* Si-doped GaAs (F-43m, 6.9×10²⁰ cm⁻³, 3.12% of As sites substituted), periodic array of neutral dopants, at the undoped r2SCAN lattice, no spin-orbit coupling: LAK on r2SCAN geometries (remark: not checked against measurements) Fermi level below the valence band edge 0.213 eV, Fermi level below the conduction band edge 1.598 eV
* SiGe (F-43m) with Tl on 6.25% of the Ge sites (1.5×10²¹ cm⁻³), ordered alloy, periodic array of neutral dopants, at the undoped r2SCAN lattice, no spin-orbit coupling: TASK on r2SCAN geometries (remark: not checked against measurements) Fermi level below the valence band edge (undoped host with as many holes in rigid bands) 0.501 eV, density of states at the Fermi level (undoped host with as many holes in rigid bands) 5e+21 per eV per cm³
* 3C-SiC crystal (F-43m) with 3.0×10²¹ gallium atoms per cubic centimeter incorporated on 6.25% of its silicon sites, periodic array of neutral dopants, at the undoped r2SCAN lattice, no spin-orbit coupling: r2SCAN (remark: not checked against measurements) Fermi level below the valence band edge 0.207 eV, Fermi level below the conduction band edge 1.938 eV
* SiGe (F-43m) with Al on 6.25% of the Ge sites (1.5×10²¹ cm⁻³), ordered alloy, periodic array of neutral dopants, at the undoped r2SCAN lattice, no spin-orbit coupling: HSE06 on r2SCAN geometries (remark: not checked against measurements) Fermi level below the valence band edge (undoped host with as many holes in jellium) 0.450 eV